DFT results

compound & case & method & remark & infrared intensity (per cell, field normal to the surface) [km/mol] \\
\hline
alpha-cristobalite SiO$_2$ (101) surface carrying 4.9 × 10¹⁴ single silanols/cm² & band of the O-H stretch of hydrogen-bonded OH bonded to Hf and Si (one mode per cell) at the reacting site before the step O-HfCl3* + tBuOH → O-HfCl2(OtBu)* + HCl (earlier: HfCl4 binds at O-H and loses Cl as HCl), cell covering 1.6 square nanometres & rev-vdW-DF2 & not checked against measurements & 1.0 \\